Sc<sub>3</sub>RhAl<sub>3</sub>Si<sub>2</sub>(10-10) surface (P-62m) | DFT (r2SCAN) | vacuum work function: 3.45 eV
ZrB (R-3m), (0001) surface | DFT (r2SCAN) | vacuum work function: 4.71 eV [lab value: ZrB (Fm-3m): work function = 4.5 eV]